Computed values

1. In$_{2}$GaAlO$_{6}$ (space group R3): PBEsol (remark: without LO-TO splitting) highest zone-center phonon 646 cm⁻¹